First-principles data

compound	symmetry	case	method	remark	result
bixbyite diindium trioxide	Ia-3, No. 206	N_O-V_In associate, charge +2, C1 symmetry	PBEsol at r²SCAN's lattice	the defect has a further local mode, which wasn't calculated	mean N–O distance (defect N to 2 O neighbours) 1.262 Å
gaseous iPr-fmd	-	name: the neutral radical of the N,N'-diisopropylformamidinato ligand	binary-encounter-Bethe (BEB) theory on Hartree-Fock orbitals with an ωB97M-V threshold	not checked against measurements	total electron-impact ionization cross section at 70 eV 20.7 Å²; total electron-impact ionization cross section at 100 eV 20.5 Å²; total electron-impact ionization cross section at 200 eV 16.5 Å²; total electron-impact ionization cross section at 500 eV 9.75 Å²; total electron-impact ionization cross section at 1000 eV 5.93 Å²
formation of [Ga(C2O4)2(H2O)2]⁻ from [Ga(C2O4)(H2O)4]⁺ and C2O4²⁻ in aqueous solution with release of 2 H2O	-	ligand, in any protonation state: oxalate	LC-ωPBE-D3(BJ)/SMD//B3LYP-D4 with no outer waters	the same calculation in ωB97M-V/SMD missed its lab check; the method's mean absolute error on like measurements is 8.8 log units	binding constant expressed as log10 K at 25 °C 20.8
hydrogenated amorphous silicon carbonitride (SiCN:H) with 21% H (modelled as Si46N32C26H28)	-	reaction Si-H + HF → Si-F + H2 of one molecule with one Si-H bond, at one 1.47 Å bond picked for a low transition state, with the attacked Si bonded to 1 H, 2 N and 1 C, and the leaving H to 1 Si	PBE0-D3(BJ) on r²SCAN+rVV10 geometries	the glass is a bond-switching model; this glass's gap and easiest reactions may be those of defects; the highest of 3 saddles; the H passes by way of another atom; a higher saddle may lie on the way	calculated band gap E_g at Γ for the transition structure 4.55 eV
the gas-phase dissociation SnHMe⁺ (rearranged) → SnH + CH3⁺	-	-	ωB97M-V//ωB97X-D3(BJ)	not checked against measurements	ΔE of dissociation at 0 K 4.91 eV
Al-terminated γ-TiAl(110) with one Ti atom replaced by Ag at a depth of 4.2 Å	-	indices of the four-atom cell	rev-vdW-DF2	-	vertical offset of Ag above the highest atoms of the clean substrate -4.09 Å; Δr(Ag) relative to the lattice site 0.06 Å; shortest d(Ag–Ti) 2.81 Å; shortest d(Ag–Al) 2.83 Å; net charge on silver (Bader partitioning) -1.21 e; largest atomic displacement in the host lattice 0.09 Å
reaction Ru(chd)(CO)3* + O* → Ru(cyclo[CH2CHCHCHCHCH])(CO)3* + OH* on Ru(0001) precovered with 7.5 O per nm²	-	1.59 nm² cell, chd: 1,3-cyclohexadiene	rev-vdW-DF2	-	C–H distance in the transition state, breaking bond 1.39 Å; H-O bond length in the transition state (forming bond) 1.22 Å; magnitude of the TS imaginary frequency with the slab atoms held fixed 1414 cm^-1; net Bader charge of the adsorbate at the transition state -1.16 e; ZPE correction to the forward barrier -0.19 eV
elementary step cyclo[C(CH)CHCHCHCH]* + O* -> cyclo[C(C)CHCHCHCH]* + OH* on the Rh(211) surface	-	-	harmonic transition-state theory on RPBE//rev-vdW-DF2	-	common logarithm of the rate constant of the forward reaction in s⁻¹ per site, at 200 °C and unit coverages 4.1; common logarithm of the rate constant of the forward reaction in s⁻¹ per site, at 300 °C and unit coverages 5.6; common logarithm of the rate constant of the forward reaction in s⁻¹ per site, at 400 °C and unit coverages 6.7; log10 k_b (s⁻¹ per site, unit coverages) at 300 °C 1.0
breaking in water of the germanium–oxygen bond of Ge(OH)3-OGe(OH)3, a cluster mimicking GeO2, by NH2OH binding through its own oxygen	-	3 further explicit waters, etchant at 1 mol/L, associative path	ωB97M-V/SMD//B3LYP-D4	this method missed its lab check	ΔG_RC relative to isolated reactants (T = 25 °C) 10.2 kJ/mol; free energy of the Ge–O bond-forming transition state TS1 relative to the isolated reactants at 25 °C 29.7 kJ/mol; G(first intermediate, adduct) − G(separated reactants) at 25 °C 6.6 kJ/mol; free energy of the hydrogen-transfer transition state TS2 with respect to the isolated reactants at 25 °C 52.6 kJ/mol; G(INT2, adduct) − G(separated reactants) at 25 °C 43.4 kJ/mol; ΔG‡ for Ge-O bond cleavage via TS3 measured from the separated reactants at 25 °C 49.6 kJ/mol
amorphous SiO2 film surface with an areal OH density of 4.1/nm²	-	H2 adsorbed on a full inhibitor layer of benzotriazole (bound by benzotriazole + OH* → C6H4N3* + H2O; 2.1 per nm²), 1.45 nm² cell	transition-state theory on rev-vdW-DF2//r²SCAN+rVV10	r2SCAN+rVV10 missed its lab check on layers' densities and losses; one patch of a glass that a learned potential made; the slab has a lower form	log10 of the first-order rate constant for molecular desorption in s⁻¹ at 150 °C 12.3; log10 of the first-order rate constant for molecular desorption in s⁻¹ at 250 °C 12.2; log10 of the first-order rate constant for molecular desorption in s⁻¹ at 350 °C 12.2; log10 of the first-order rate constant for molecular desorption in s⁻¹ at 450 °C 12.2
TS1 for Si–N bond cleavage in Si(NHSiH3)3–NH2 (silicon nitride cluster model) by OH⁻ in water	-	3 further explicit waters, etchant at 1 mol/L, associative path; at this point: Si-O forms	B3LYP-D4/C-PCM	-	Si–N(leaving group) distance 1.751 Å; absolute value of the imaginary frequency 123 cm^-1; internuclear distance of the nascent Si–O bond 2.569 Å; angle θ between the incipient bond and the bond to the leaving group (LG) 79 degrees
CH3NH* dissociation to CH2NH* + H* at the (111) surface of iridium	-	-	rev-vdW-DF2	-	C–H distance in the transition state, breaking bond 1.44 Å; magnitude of the TS imaginary frequency with the slab atoms held fixed 717 cm^-1; net Bader charge of the adsorbate at the transition state -0.15 e; ZPE correction to the forward barrier -0.13 eV